DFT results

| crystal | space group | case | theory | remark | result |
|---|---|---|---|---|---|
| Hf3IrAu2Al3 intermetallic | P31m | Ir_Al⁰ center, 27-atom supercell, elemental reference states | vdW-DF3-opt2 | doubtful: it includes the strain energy of another functional's geometry | formation energy E_f 0.81 eV |
| La4In2O (lanthanum indium oxide) | I4/mmm | - | DFT (PBEsol) | - | average volume per atom 28.7 Å³ per atom |